Calculated properties

formula; symmetry; method; remark; result
cubic Ga2 Ni1 Ru1; Fm-3m, no. 225; DFT-r2SCAN; -; volume per atom 12.8 Å³/atom
monoclinic Bi10 Cr1 Gd1 Ge12 Te36; C2, no. 5; r²SCAN+rVV10; the magnetic order is undecided; magnetization M 0.17 μB/atom